Computed values

ωB97X-D3(BJ) gives gas-phase ligand exchange between NbH₂F₃ and AlH₃ to form NbH₃F₂ and AlH₂F an activation entropy at 298 K and 1 bar (from separated reactants, singlet path) of -150.9 J/(mol K) and a zero-point contribution to the activation enthalpy (from separated reactants, singlet path) of 13.5 kJ/mol.
optB88-vdW//rev-vdW-DF2 predicts that the reaction Al(CH3)2Cl* → Al(CH3)Cl* + CH3* on Al/Cu-terminated η2-CuAl(001) (axes b < c < a) (remark: the same calculation in rev-vdW-DF2 missed its lab check) has an activation barrier from the adsorbed reactant of 0.54 eV and an energy of the transition state relative to the gas-phase reactant of -1.11 eV.
CCSD(T) with measured sublimation enthalpies and rev-vdW-DF2's formation energy of the solid gives the reaction 5 Ti(N(CH3)2)2Cl2(g) + 11 Si2Cl6(g) → Ti5Si3(s) + 19 SiCl4(g) + 10 CH3NCH2(g) + 5 H2(g) a reaction enthalpy at 298 K of 12.11 eV.
ωB97M-V/C-PCM//B3LYP-D4 gives the aqueous cleavage of the Zn-O bond of Zn(OH)(H2O)2-OZn(OH)(H2O)2 (a cluster model of an oxide of In, Ga, Zn or Sn, such as IGZO or ITO) by water (helped by NH3) (with 3 extra water molecules treated explicitly, 1 mol L⁻¹ etchant, via hydrolysis) (remark: this method missed its lab check; includes the metal's uptake of water; the metal may hold too few waters; forms with a further bridge, which can be much lower, were left out) a Gibbs energy of the transition state relative to the separated reactants (Zn-O breaks, 25 °C) of 5.8 kJ/mol.
G0W0@ωB97X-D3(BJ)//ωB97X-D3(BJ) gives gaseous HfMe(NMe2)2 (name: bis(dimethylamido)(methyl)hafnium) (remark: not checked against measurements) a binding energy of occupied level 7 (counted from the highest, with levels of like energy grouped) of 12.8 eV, a binding energy of occupied level 8 (counted from the highest, with levels of like energy grouped) of 13.2 eV, a binding energy of occupied level 9 (counted from the highest, with levels of like energy grouped) of 13.2 eV, a binding energy of occupied level 10 (counted from the highest, with levels of like energy grouped) of 13.4 eV, a binding energy of occupied level 11 (counted from the highest, with levels of like energy grouped) of 13.8 eV and a binding energy of occupied level 12 (counted from the highest, with levels of like energy grouped) of 15.1 eV.
DFT-r2SCAN gives substitutional Be on the Si site at the 90° Shockley partial dislocation in silicon in Fd-3m (Burgers vector 1/6⟨112⟩, line along ⟨110⟩, glide plane (111), core structure: glide set, with the single-period reconstruction, one defect per 15.4 Å of line) (remark: this method missed its lab check; the clean core has a lower form, which was corrected for) a binding energy to the dislocation (positive if they attract, Fermi level at mid-gap, charge 0 at the core and -2 in the bulk) of 0.71 eV, a binding energy to the dislocation (positive if they attract, charge 0) of 1.10 eV, a binding energy to the dislocation (positive if they attract, charge -1) of 0.76 eV and a binding energy to the dislocation (positive if they attract, charge -2) of 0.29 eV.
r²SCAN+rVV10//rev-vdW-DF2 gives I atom adsorbed on Rh(111) at a F precoverage of 11.9 nm⁻² (simulation cell of 1.01 nm² in the surface plane) (remark: the same calculation in rev-vdW-DF2 missed its lab check on clean surfaces; the slab's lower magnetic state isn't used) an adsorption energy (negative if bound) of -2.38 eV and a change in adsorption energy from the clean surface (positive if weaker) of 1.23 eV.
DFT-HSE06 predicts that extra O atom at an interstitial site near the amorphous HfO₂/amorphous Al₂O₃ interface (3.2 Å into the amorphous HfO2 from interface 2, bonded to 1 Al + 1 Hf + 1 O at charge +2, bonded to 1 Al + 2 Hf at charge -2, Fermi level at the VBM of amorphous HfO2, against O2 molecules) (remark: one site in one model; not checked against measurements) has a formation energy (charge +1) of -0.44 eV, a formation energy (charge 0) of 0.80 eV and a formation energy (charge -1) of 3.18 eV.
HISS gives an O vacancy with added H near the interface of Al2O3 on As-terminated In0.5Ga0.5As(001) (5.2 Å into the amorphous Al2O3 from interface 1, the upper As-terminated (001) face of In0.5Ga0.5As against Al2O3) (remark: one site in one model; shallow levels aren't counted) a stable charge across the gap of In0.5Ga0.5As of 1 e.
harmonic transition-state theory on r²SCAN+rVV10//rev-vdW-DF2 predicts that CH₂CCH₂* dissociation to CH₂CCH* + H* at the (0001) surface of cobalt (remark: the same calculation in rev-vdW-DF2 missed its lab check on barriers; the saddle is mainly another motion than the bond's breaking) has a log10 of the backward rate constant in s⁻¹ (300 °C, per site at unit coverages) of 4.0 and a log10 of the reaction probability per collision from the gas (300 °C) of 0.0.
r²SCAN+rVV10 gives zinc blende AlN with In on 12.5% of the cation sites and La on 12.5% of the cation sites (stress-free, one quasi-random Al36In6La6N48 cell) an effective coordination number of N of 3.5 and a mean bond length of N of 1.936 Å.
RPBE//rev-vdW-DF2 predicts that the surface reaction Ir(CH₂CHCH)* ⟶ Ir* + CH₂CHCH* over mixed Al–Ir-terminated IrAl (110) bearing 5.9 Al(CH₃) per nm² of precoverage (simulation cell of 1.02 nm² in the surface plane) (remark: the saddle is mainly another motion than the bond's breaking) has a reverse activation barrier from the separately adsorbed products of 1.26 eV.
DFT-r2SCAN predicts that an O atom (bonded to 1 Ga and 3 Zn; 3.09 Å from the defect) at interstitial H (charge -1; as H on metal; nearest metals Zn at 1.6 Å, Zn at 1.6 Å, Ga at 3.0 Å, Zn at 3.5 Å and Zn at 3.6 Å) in amorphous Ga-Zn oxide (Ga:Zn = 1:2) (remark: such values missed their lab check; a learned potential made the glass; usually not the lowest form at this charge; includes a lasting rearrangement of the glass) has a quadrupole coupling C_Q of ¹⁷O of -2.58 MHz and a field-gradient asymmetry η of 0.15.
RPBE//rev-vdW-DF2 gives the reaction HfCpNCl* → HfCpN* + Cl* on Hf/N-terminated HfN(100) (remark: this method puts whole depositions too far uphill) a reaction energy (each species adsorbed separately) of 0.17 eV.
PBEsol ΔSCF on r²SCAN+rVV10 geometries gives a surface Al atom (bonded to 3 O, H and Cl; 1.9 Å below the adsorbate-free surface's top heavy atom) beside the adsorbed product of the step O-H* + SiH2(NEt2)2 → O-SiH2(NEt2)* + HNEt2 on α-Al₂O₃(0001) chlorinated to 5.1 terminal Cl and 5.1 bridging OH per nm² (adsorbate coverage of 0.73 per nm²) (remark: its lab check passed, but had no case like this; the product may have lower forms) a core-level Al 2p3/2 binding-energy shift (relative to the substrate's own line) of 0.15 eV.
CCSD(T)//ωB97X-D3(BJ) gives gaseous Ge(OMe)4 (name: tetramethoxygermane) (remark: not checked against measurements) a vertical ionization energy of 10.55 eV, an adiabatic ionization energy of 9.68 eV, an adiabatic electron affinity of -0.14 eV and an anion vertical detachment energy of 1.94 eV.
a mean-field microkinetic model on r²SCAN+rVV10//rev-vdW-DF2 (worse than guessing on published processes) predicts that thermal ALD of TaSi2 on Si-terminated TaSi2(10-12) from TaF5, then SiH2Cl2 (doses: 10 Pa for 2 s then 100 Pa for 10 s, with 5 s purges) (remark: this model missed its lab check; some by-products' volatility is assumed; saturation is unsure, as dense layers rebuild the surface; a dose's limit may be the assumed depth at some temperatures) has a lowest temperature of the ALD window (scanned from 50 to 400 °C) of 200 °C.
r²SCAN ΔSCF on r²SCAN+rVV10 geometries gives an N atom (in C2H6N; bonded to 2 C, and to 2 Ta of the surface) of the adsorbed product of the step Hf(NMe2)4 → Hf(NMe2)3* + NMe2* on clean Ta(110) (adsorbate coverage of 0.81 per nm²) (remark: its lab check passed, but had no case like this; the product may have lower forms) a core-level N 1s binding energy (from the Fermi level, calibrated to one measured line) of 398.59 eV.
B3LYP-D4/C-PCM gives the first intermediate in the aqueous cleavage of the Ge-Ge bond of Ge(GeH3)(OH)F-GeH3 (a cluster model of germanium) by F⁻ (3 further explicit waters, etchant at 1 mol/L, associative path; at this point: adduct) a Ge-Ge distance (bond to the leaving group) of 2.443 Å.
r²SCAN with half a core hole predicts that an O atom (neighbours Ga at 1.83 Å (which has 4 O), Zn at 1.92 Å (3 O), Zn at 2.04 Å (4 O)) in low-density a-InGaZnO₄ (ρ = 5.24 g/cm³) (quenched, defect-free, sample ID 6, 1 eV broadening applied, energy calibrant: measured ZnO peak) (remark: not checked against measurements; a learned potential made the glass) has a peak cross-section of the O K-edge absorption (1st of 2 peaks) of 1.26 Mb and a peak cross-section of the O K-edge absorption (2nd of 2 peaks) of 0.64 Mb.
r²SCAN on HSE06 geometries predicts that vanadium (V, which isn't a vacancy) on Zn's site in wurtzite ZnO in P63mc (charge +1, spin 1, about C3v symmetry, nucleus: O with 1 V at 1.92 Å and 3 Zn at 2.02 Å, 1.92 Å from the atom with the most spin) has a quadrupole coupling eQVzz/h of ¹⁷O of 0.11 MHz and a net spin on the atom (in its Voronoi cell) of 0.036 electrons.
r²SCAN on r²SCAN+rVV10 geometries gives one Ar atom in MgAl₂O₄ glass (guest in the most stable position of one cell, its centre 2.42 Å from the nearest atom of the empty glass, nearest guest–host pair Ar–O at 2.67 Å) (remark: not checked against measurements; a learned potential made the glass; bonds of the glass change) a solution energy (from the free gas, negative if bound) of 1.68 eV.
r²SCAN+rVV10 on r²SCAN geometries predicts that cleavage fracture on a (111) plane decorated with Te_Ir substitutional defects in iridium in Fm-3m (tellurium sheet concentration 3.91/nm², equivalent to 1 in every 4 primitive planar cells, neutral supercell, split at an interlayer distance of 2.22 Å) (remark: the same calculation in r2SCAN missed its lab check) has a change in the relaxed work of separation per Te atom (its segregation energy from the crystal to the new surface, negative if it embrittles) of -3.36 eV and a relative change in the relaxed work of separation (from the pure crystal's) of -35.7 %.
RPBE predicts that the N–vacancy complex (Nᵢ–V_Al) in AuAl in P2₁/m (vacancy on the 2e Al site whose nearest neighbor is Au at 2.59 Å, in a hole beside the vacant site, cell with β = 92°) (remark: not checked against measurements; a lower pair with a displaced host atom isn't counted; only metastable, as the same atoms are lower as a pair) has a formation energy relative to that of N's most stable site (extreme Au-rich limit, where a native defect costs no energy) of 0.90 eV, a formation energy relative to that of N's most stable site (extreme Al-rich limit, where a native defect costs no energy) of 2.62 eV and a formation energy relative to that of N's most stable site (chemical potentials midway between their two extremes) of 1.76 eV.
HSE06 on r²SCAN geometries predicts that the 48 In atoms in amorphous In-Zn-O with In:Zn = 2:1 (quenched, defect-free, sample ID 7) (remark: such values missed their lab check, which had only other elements; a learned potential made the glass) has a mean size of the quadrupole coupling C_Q of ¹¹⁵In (over all) of 202 MHz, a mean size of the quadrupole coupling C_Q of ¹¹⁵In (over the 4 bonded to 4 O) of 236 MHz, a mean size of the quadrupole coupling C_Q of ¹¹⁵In (over the 21 bonded to 5 O) of 194 MHz and a mean size of the quadrupole coupling C_Q of ¹¹⁵In (over the 23 bonded to 6 O) of 203 MHz.
HSE06 on r²SCAN geometries gives an O atom (bonded to 1 In and 2 Ga; 3.30 Å from the defect) at an O vacancy with one H 3.5 Å away (charge -1; as H on metal; the missing O was bonded to 1 In and 2 Ga; the metals nearest to the vacant site are In at 1.5 Å, Ga at 1.7 Å, In at 2.6 Å, Ga at 2.9 Å and Ga at 3.2 Å) in amorphous In-Ga-Zn oxide (In:Ga:Zn = 1:2:1) (remark: such values missed their lab check; a learned potential made the glass; metals trap two of the electrons, and in HSE06 such forms are almost never as stable as charge +1) a quadrupole coupling C_Q of ¹⁷O of 5.98 MHz.
RPBE//rev-vdW-DF2 predicts that the step AlI* → Al* + I* on the Al/Co-terminated CoAl(110) surface with a P precoverage of 5.5 nm⁻² (simulation cell of 0.91 nm² in the surface plane) has a reverse activation barrier from the separately adsorbed products of 0.18 eV and an energy of the transition state relative to the gas-phase reactant of -1.08 eV.
PBEsol on HSE06 geometries gives the Al–N complex (AlZr–NO) in ordered Hf₀.₅Zr₀.₅O₂ in Pc (polar orthorhombic phase, Hf and Zr in alternate (001) planes, charge +1, spin 1/2, on the O site with 1 Hf and 2 Zr at a mean 2.11 Å, about C1 symmetry, nucleus: Hf with 6 O at 2.03 to 2.20 Å and 1 N at 2.34 Å, 2.34 Å from the atom with the most spin) (remark: the isotropic part lacks core polarization) an isotropic ¹⁷⁷Hf hyperfine coupling a of -14.0 MHz and an axial ¹⁷⁷Hf hyperfine coupling b (A∥ = a + 2b) of -0.49 MHz.
DFT-HSE06 predicts that the B–Si complex (BSi–SiHf) in zircon-type hafnium silicate (charge -2, spin 1/2, about Cs symmetry, nucleus: O with 2 Si at 1.63 to 1.80 Å and 1 Hf at 2.38 Å, 1.8 Å from the atom with the most spin) has a principal ¹⁷O hyperfine value (smallest in size) of -102 MHz, a principal ¹⁷O hyperfine value (middle in size) of -103 MHz, a principal ¹⁷O hyperfine value (largest in size) of -123 MHz and a core-polarization part of the isotropic ¹⁷O hyperfine coupling of 3.57 MHz.
binary-encounter-Bethe (BEB) theory on G0W0 levels//ωB97X-D3(BJ) predicts that gaseous Fe(CO)5 (name: pentacarbonyliron) (remark: not checked against measurements) has a peak total electron-impact ionization cross section of 18.3 Å² and an electron energy at the peak of the ionization cross section of 99 eV.
DFT-r2SCAN gives a Ga atom (bonded to 4 O; to 5 O without the defect; 2.30 Å from the defect) at an O vacancy (charge 0; the missing O was bonded to 2 Ga and 2 Zn; nearest metals Zn at 1.5 Å, Ga at 1.5 Å, Zn at 2.3 Å, Ga at 2.3 Å and Ga at 3.5 Å) in amorphous In-Ga-Zn oxide (In:Ga:Zn = 1:3:2) (remark: not checked against measurements; a learned potential made the glass; with the core hole its sign may differ) an initial-state Ga 1s binding-energy shift (relative to its element's mean in the defect-free film) of 0.17 eV and an initial-state Ga 1s binding-energy shift (relative to the same atom without the defect) of 0.16 eV.
r²SCAN+rVV10 predicts that the Al(111)/Al₀.₆₇Sc₀.₃₃N(0001)/W(110) capacitor, listed top to bottom, with wurtzite Al₀.₆₇Sc₀.₃₃N, short-circuited (8 cation planes thick, ordered alloy with zigzag chains of the rarer cation, bcc W and fcc Al strained to fit the film, abrupt single-domain model, at the top electrode) (remark: this method missed its lab check; an electrode reconstructed; includes any change in the interface's bonding) has a change in the electron barrier on polarization switching (pointing away from the electrode minus toward it) of -0.13 eV and an effective screening length of -0.005 Å.